r2SCAN gives an extra La atom in borosilicate glass with four B to 15 Si (charge +2, Fermi level at mid-gap, mean over cells' lowest sites) (remark: not checked against measurements; the glass is a bond-switching model) a heat of solution relative to bulk La of -0.34 eV and an E_sol vs. isolated La atom of -4.27 eV.
optB86b-vdW on r2SCAN geometries gives interstitial silver in AlCTa₂ (P6₃/mmc) (remark: not checked against measurements) a heat of solution of Ag from bulk silver of 2.15 eV.
RPBE on r2SCAN geometries predicts that a substitutional manganese impurity at the ruthenium site in ruthenium monosilicide (Pm3̄m) (remark: not checked against measurements) has a defect formation energy of dissolved Mn, chemical potentials fixed by bulk Mn and bulk Ru of 0.46 eV.
RPBE on r2SCAN geometries predicts that a substitutional cobalt impurity at the aluminum site in rhodium aluminide (Pm3̄m) (chemical potentials bounded by the elemental phases or spontaneous vacancy formation, competing compounds not considered) (remark: not checked against measurements) has a Co impurity formation energy in the Rh-rich limit, referenced to bulk Co of 0.20 eV and a Co impurity formation energy in the Al-rich limit, referenced to bulk Co of 1.78 eV.
PBEsol on r2SCAN geometries predicts that interstitial Pt in V2AlC (P63/mmc) (remark: not checked against measurements) has a heat of solution of Pt from bulk platinum of 1.78 eV.
optB86b-vdW on r2SCAN geometries predicts that a substitutional zirconium impurity at the nickel site in dinickel silicide (Pnma) (lowest-energy inequivalent site) (remark: not checked against measurements) has a defect formation energy of dissolved Zr, chemical potentials fixed by bulk Zr and bulk Ni of 0.82 eV.
RPBE on r2SCAN geometries gives a substitutional magnesium impurity at the niobium site in niobium trialuminide (I4/mmm) (chemical potentials bounded by the elemental phases or spontaneous vacancy formation, competing compounds not considered) (remark: not checked against measurements) a Mg impurity formation energy in the Nb-rich limit, referenced to bulk Mg of 2.56 eV and a Mg impurity formation energy in the Al-rich limit, referenced to bulk Mg of 0.89 eV.
PBEsol on r2SCAN geometries gives one excess Sc atom in hydrogenated a-SiN at 20 at.% H (total cell charge 0, mean over cells of the lowest-energy site) (remark: not checked against measurements; the glass is a bond-switching model; the guest binds to a flaw of the glass in some cells) a heat of solution relative to bulk Sc of -0.80 eV and an E_sol vs. isolated Sc atom of -5.33 eV.